Calculated properties

* moly disilicide (MoSi2) [I4/mmm], C11b structure, (013)[100] shear, all other stress components relaxed: r2SCAN interatomic distance of the most elongated Mo-Si neighbor pair at 0% applied shear strain 2.605 Å, interatomic distance of the most elongated Mo-Si neighbor pair at 1.4% applied shear strain 2.621 Å, interatomic distance of the most elongated Mo-Si neighbor pair at 3.5% applied shear strain 2.648 Å, interatomic distance of the most elongated Mo-Si neighbor pair at 7% applied shear strain 2.698 Å, interatomic distance of the most elongated Mo-Si neighbor pair at 10.5% applied shear strain 2.754 Å, interatomic distance of the most elongated Mo-Si neighbor pair at 14% applied shear strain 2.820 Å